Calculated properties

1. Cr(CO)6 adsorbed on amorphous SiO2 with 4.1 OH per nm², coverage 0.69 per nm², intact: r2SCAN+rVV10 (remark: one small patch, and a learned potential made the glass; the surface is metastable, as it has a lower form) shortest donor-H-to-acceptor distance in O-H···O hydrogen bonds from the surface 1.88 Å, largest change in d(Cr–C) from the free to the adsorbed molecule -0.034 Å, largest change in d(C–O) from the free to the adsorbed molecule 0.011 Å